Calculated properties

SrRuRhGe2 (I-4m2) by r²SCAN -> V/N 19.1 A^3/atom
LiVPO4 (Cmcm, No. 63) by r2SCAN+U -> V/N 10.1 A^3/atom
Sc5ZrAu4 (P4/mmm) by r²SCAN -> V/N 20.3 A^3/atom
MoZn2 (Fd-3m) by r²SCAN -> V/N 13.7 A^3/atom